1. wurtzite gallium nitride, Si_Ga-Ca_Ga, charge 0, atom: Ca with 4 N at 2.21 to 2.26 Å, part of the defect: DFT (r2SCAN) ground-state Bader charge of Ca 1.43 e